We ran HISS + transition-state theory with a kT/h prefactor on an O dangling bond (backed by one Si) near the interface of SiO2 on the polar faces of 4H-SiC (3.3 Å into the amorphous SiO2 from interface 1, the Si face, (0001), of 4H-SiC against SiO2, total charge 0, reaction: O-H → bare O + H in a nearby bond) (remark: one path at one site in one model; the bonds that change differ from those named; not checked against measurements) and found that its log10 of the ZPE-corrected forward rate constant in s⁻¹ at 125 °C is -23.8, its log10 of the ZPE-corrected forward rate constant in s⁻¹ at 400 °C is -8.6, its base-10 logarithm of the reverse rate constant (s⁻¹) including zero-point energy at 125 °C is 0.3 and its base-10 logarithm of the reverse rate constant (s⁻¹) including zero-point energy at 400 °C is 5.7.